Calculated properties

## cyclo[CH(SiCl)CHCHCHCH] adsorbed on the Ni-terminated (100) surface of δ-Ni₂Si (lattice axes b < a < c)
rev-vdW-DF2 results
remark: this method missed its lab check; some starts fell apart, so it may be short-lived
formation energy (against HCl(g), SiH4(g), CH4(g) and H2(g)): 2.55 eV

## Rh(CH2CHCH2)(CO) adsorbed on Si-terminated MnP-type RhSi(011) (axes b < a < c)
RPBE//rev-vdW-DF2 results
remark: the same calculation in rev-vdW-DF2 missed its lab check
formation energy (against Rh(s), CH4(g), H2O(g) and H2(g)): 4.37 eV

## cyclo[C(CH₂CH₃)(SiI₂)CHCHCHCH] adsorbed on RuSi(110) (CsCl structure) with mixed Ru/Si termination
rev-vdW-DF2 results
remark: this method missed its lab check
formation energy (against CH4(g), SiH4(g), HI(g) and H2(g)): 3.09 eV

## interstitial Cl in amorphous In-Ga oxide (In:Ga = 1:5), at a site where it rests at charge -1 as a chloride ion, with Cl bonded to Ga at 2.51 Å, In at 2.64 Å, Fermi level at the conduction band minimum, against ½Cl2
DD-PBE0 results
remark: a learned potential made the glass; not checked against measurements; one site in one model
formation energy (charge -1): -1.15 eV